First-principles data

Formula & Space group & Functional & Theoretical largest energy gap near the Fermi level [eV] & Theoretical electronic gap between occupied and empty levels [eV] & Largest single-site spin moment (m$_{max}$) [μ_B] \\
\hline
Sc2MnTeO8 & Cmmm & PBEsol0 & 3.131 & 3.131 & 2.729 \\